DFT (r2SCAN) predicts that Hf2Te (C2/m) has a density of 11.15 g/cm³, an energy above competing phases of 18 meV/atom, a cohesive energy of 5.56 eV/atom and a states at Fermi level of 0.59 per eV per atom.
DFT (r2SCAN) predicts that antiperovskite Co3NZn has an energy of the cheapest swap of two unlike atoms of 1.31 eV.
the study of a defect in HSE06 (with r2SCAN+rVV10's lattice and size correction) predicts that F incorporated on the S sublattice (F_S) in GeSSe (P21/c) has a defect's donor level by HSE06, below the conduction-band bottom of 1.16 eV, a defect's acceptor level by HSE06, above the valence-band top of 1.82 eV and a defect's deepest level by HSE06, from the nearer band edge of 1.16 eV.
HSEsol gives Pb15Te16Zn (R3m) a calculated band gap of 0.96 eV.
DFT (r2SCAN) gives AgCuGeTe4Zn (I-4) a density of 5.91 g/cm³, an energy above competing phases of 3 meV/atom and a cohesive energy of 2.88 eV/atom.
band alignment (HSE06, as a correction to r2SCAN) gives the (310) surface of Sc2SnO5 (C2/c) (remark: about 0.5 eV less on a face of like energy) a barrier for holes from InP by HSE06 of 1.92 eV.
DFT (r2SCAN) predicts that Sc10Ga3Te3 (P-62m) has a formation energy of -0.81 eV per atom.
DFT (r2SCAN) gives SbSiV6(2 1 1) surface (Pm-3) a surface energy of 2.28 J/m².
r2SCAN, harmonic predicts that BiOZr3 (Cmcm) has a lowest optical phonon at Γ (negative if imaginary) by r2SCAN of 59 cm⁻¹, a highest phonon at Γ without the LO shift by r2SCAN of 407 cm⁻¹, a lowest phonon among the waves that double the cell (negative if imaginary) by r2SCAN of 31 cm⁻¹, a most imaginary phonon (negative, or 0 if there is none) by r2SCAN of 0 cm⁻¹, a top of the phonon spectrum by r2SCAN of 408 cm⁻¹ and a mean phonon frequency by r2SCAN of 170 cm⁻¹.
DFT (r2SCAN) predicts that Ga4Mg2Y(1 1 0) surface (C2/c) (remark: on (110), next to Ga and Y) has a barrier to splitting adsorbed H2 in r2SCAN of 0.69 eV, a barrier to splitting gaseous H2 in r2SCAN of 0.494 eV and a transition-state energy for splitting H2 in r2SCAN of 0.49 eV.
DFT (r2SCAN) gives Ti2TaTl (P4/mmm) a shear modulus of 56 GPa and a Young's modulus of 144 GPa.
DFT (LDA) gives CCr2Si2Th(0 0 1) surface (P4/mmm) (spin-unpolarized) a surface energy of 2.15 J/m².
G0W0 from r2SCAN predicts that GeIn2Te (I-42d) (start: r²SCAN) has a least direct gap by G0W0 from r2SCAN of 0.44 eV and an excess of the least direct gap over the band gap by G0W0 from r2SCAN of 0.00 eV.
DFT (r2SCAN) predicts that GePdSr2 (Amm2) has a density of 5.07 g/cm³, an energy above competing phases of 50 meV/atom, a cohesive energy of 3.56 eV/atom and a states at Fermi level of 0.51 per eV per atom.
learned potential, on a structure that it relaxed and DFT didn't predicts that the (001) surface of HfPt2Cu (Pmmn) has an adsorption energy of CO by a learned potential, on a structure that it relaxed and DFT didn't of -0.751 eV.
DFT (r2SCAN) predicts that MoPd6Ti (Pmm2) has a bulk modulus of 210 GPa.